Computed values

Q: What does r2SCAN give for Y3ScSi2C (Immm)?
A: The 450 nm reflectance is 42 %, the 550 nm reflectance is 47 %, the 633 nm reflectance is 49 % and the 650 nm reflectance is 48 %.

Task: estimate the r2SCAN+rVV10 result for orthorhombic Bi₂ZnSrK₂ (Pmc2₁, #26).
Answer: 450 nm reflectance 40 %, 550 nm reflectance 43 %, 633 nm reflectance 43 % and 650 nm reflectance 41 %

Task: estimate the r2SCAN result for tetragonal Pt₃Ca₂GeSi₄ (P4̄m2, #115).
Answer: 450 nm reflectance 47 %, 550 nm reflectance 55 %, 633 nm reflectance 57 % and 650 nm reflectance 58 %

Q: What does r2SCAN give for orthorhombic InIr₃Mg₂ (Cmmm, #65)?
A: The 450 nm reflectance is 50 %, the 550 nm reflectance is 50 %, the 633 nm reflectance is 51 % and the 650 nm reflectance is 50 %.

Q: What does r2SCAN give for tetragonal Sn₃AgPt₄Sr₂ (P4̄m2, #115)?
A: The 450 nm reflectance is 46 %, the 550 nm reflectance is 52 %, the 633 nm reflectance is 56 % and the 650 nm reflectance is 58 %.

Task: estimate the r2SCAN result for tetragonal Sn₂Ni₄Sm (I4/mcm, #140).
Answer: 450 nm reflectance 43 %, 550 nm reflectance 45 %, 633 nm reflectance 51 % and 650 nm reflectance 52 %

Q: What does r2SCAN give for monoclinic Ir₇Zr₃Si₄ (C2/m, #12)?
A: The 450 nm reflectance is 50 %, the 550 nm reflectance is 50 %, the 633 nm reflectance is 50 % and the 650 nm reflectance is 51 %.

Task: estimate the r2SCAN result for rhombohedral Pt₈PdCa₃ (R3̄m, #166).
Answer: 450 nm reflectance 54 %, 550 nm reflectance 63 %, 633 nm reflectance 64 % and 650 nm reflectance 65 %

Task: estimate the r2SCAN result for HfTiPt2 (Amm2).
Answer: 450 nm reflectance 50 %, 550 nm reflectance 53 %, 633 nm reflectance 57 % and 650 nm reflectance 57 %

Task: estimate the r2SCAN result for monoclinic Zr₄CO (P2/m, #10).
Answer: 450 nm reflectance 41 %, 550 nm reflectance 46 %, 633 nm reflectance 49 % and 650 nm reflectance 49 %

Q: What does r2SCAN give for orthorhombic Ga₃Zn₈Ca₃ (Immm, #71)?
A: The 450 nm reflectance is 70 %, the 550 nm reflectance is 70 %, the 633 nm reflectance is 69 % and the 650 nm reflectance is 69 %.

Task: estimate the r2SCAN result for La2AuZn2 (C2/m).
Answer: 450 nm reflectance 53 %, 550 nm reflectance 60 %, 633 nm reflectance 63 % and 650 nm reflectance 64 %